Relaxed structures from a DFT study of the reaction Ti(CH3)Cl* → Ti(CH3)* + Cl* on Al-terminated Al3Ti(110) precovered with 5.7 Al(CH3) per nm²

They can include metastable forms and reference structures, such as a clean host or a free molecule. Learned potentials proposed many of the starting structures, and made any amorphous part.

A slab (Al74C8H24Ti18), relaxed in rev-vdW-DF2 with the first 48 atoms held:
124
Lattice="10.842 0 0 -2.7105 12.9145 0 0 0 25" pbc="T T F"
Al 1.355 2.152 6
Al 4.066 2.152 6
Al 6.776 2.152 6
Al 9.487 2.152 6
Al -1.355 6.457 6
Al 1.355 6.457 6
Al 4.066 6.457 6
Al 6.776 6.457 6
Al -1.355 10.762 6
Al 1.355 10.762 6
Al 4.066 10.762 6
Al 6.776 10.762 6
Al 0 0 7.355
Ti 2.711 0 7.355
Al 5.421 0 7.355
Ti 8.132 0 7.355
Ti 0 4.305 7.355
Al 2.71 4.305 7.355
Ti 5.421 4.305 7.355
Al 8.132 4.305 7.355
Al 0 8.61 7.355
Ti 2.711 8.61 7.355
Al 5.421 8.61 7.355
Ti 8.131 8.61 7.355
Al 1.355 2.152 8.71
Al 4.066 2.152 8.71
Al 6.776 2.152 8.71
Al 9.487 2.152 8.71
Al -1.355 6.457 8.71
Al 1.355 6.457 8.71
Al 4.066 6.457 8.71
Al 6.776 6.457 8.71
Al -1.355 10.762 8.71
Al 1.355 10.762 8.71
Al 4.066 10.762 8.71
Al 6.776 10.762 8.71
Ti 0 0 10.066
Al 2.711 0 10.066
Ti 5.421 0 10.066
Al 8.132 0 10.066
Al 0 4.305 10.066
Ti 2.71 4.305 10.066
Al 5.421 4.305 10.066
Ti 8.132 4.305 10.066
Ti 0 8.61 10.066
Al 2.711 8.61 10.066
Ti 5.421 8.61 10.066
Al 8.131 8.61 10.066
Al 1.345 2.135 11.443
Al 9.484 2.139 11.425
Al 4.064 2.153 11.38
Al 6.776 2.158 11.382
Al 1.355 6.468 11.444
Al 6.786 6.452 11.394
Al 9.484 6.459 11.374
Al -1.358 10.775 11.431
Al 1.358 10.755 11.373
Al 4.065 10.751 11.371
Al 6.779 10.776 11.433
Al 4.057 6.464 11.456
Ti 2.731 0.012 12.72
Ti 8.102 0.001 12.715
Ti -0.031 4.294 12.733
Al 0.001 0.013 12.84
Ti 5.448 4.287 12.753
Ti 8.123 8.6 12.788
Al 5.417 0.047 12.884
Al 2.724 4.23 12.854
Al -0.015 8.614 12.926
Ti 2.711 8.646 12.876
Al 5.429 8.586 12.945
Al 8.119 4.26 12.951
Al 4.085 2.142 14.023
Al 6.737 2.134 14.028
Al 6.785 6.43 14.049
Al 9.442 6.487 13.985
Al 1.355 10.874 13.979
Al 4.06 10.871 13.964
Al 9.441 2.067 14.14
Al 1.341 6.241 14.125
Al -1.353 10.799 14.117
Al 6.768 10.785 14.116
Al 1.361 2.177 14.205
Al 4.115 6.23 14.168
Al -0.292 4.245 15.361
Al 2.28 0.004 15.546
Al 1.3 8.448 15.536
Al 4.005 8.485 15.529
Al 5.835 12.879 15.555
Al 8.129 11.521 16.339
Al -0.012 1.335 16.406
Al 2.684 6.304 16.392
H -1.003 8.901 16.641
H 6.272 9.034 16.666
C 0.042 9.008 16.971
C 5.218 9.105 16.978
H 3.712 12.364 16.998
C 3.489 0.069 17.133
C 7.321 0.073 17.125
H 4.17 0.935 17.087
C -0.878 4.83 17.163
H -0.978 5.928 17.182
H 1.406 12.08 17.203
H 6.98 1.111 17.277
H 0.192 10.047 17.301
H 5.022 10.14 17.293
H 8.982 4.389 17.398
H 2.694 4.145 17.789
H 0.196 8.351 17.843
H 5.076 8.452 17.855
H -0.176 4.537 17.956
C 2.808 5.214 18.037
H 5.121 12.669 18.048
H 2.908 0.147 18.066
H 8.089 9.666 18.182
C 8.114 10.765 18.172
C 0.005 1.759 18.35
H 3.791 5.347 18.515
H 0.815 2.455 18.616
H 9.893 2.196 18.682
H -1.828 11.086 18.719
H 7.23 11.128 18.719
H 2.031 5.481 18.769
H 0.164 0.827 18.916
